crystal & case & functional & remark & intrinsic-atomic-orbital (IAO) charge of O (ground state) [e] \\
\hline
amorphous ZrO$_2$ on an amorphous Al$_2$O$_3$ substrate & O atom (bonded to 3 Zr at 2.06 to 2.11 Å; 3.5 Å from the defect's centre; 4.9 Å into the amorphous ZrO2 from the interface) at interstitial H (charge +1; 5.1 Å into the amorphous ZrO2 from the interface) in a stack & HSE06 hybrid DFT & one small model of the interface; includes a wider rearrangement of the stack & -0.78 \\